| crystal | space group | case | theory | remark | result |
|---|---|---|---|---|---|
| Ru6Nb2Ta3Cu | P4mm, tetragonal | - | GGA-PBEsol | - | mean atomic volume 15 Å³/atom |
| CaO2 | I4/mmm, tetragonal | under an applied pressure of 12 GPa | v2-sregTM | - | calculated band gap 2.9 eV |
| Sn3Pd2U | P6/mmm, hexagonal | - | PET-OMat-S (machine-learned potential) | not the ground state | K0 81 GPa |
| Bi2Zn2Ba | P-3m1, trigonal | - | vdW-DF-C09 | - | lowest q = 0 optical phonon frequency ν_opt (minus sign if imaginary) 31.64 cm^-1 |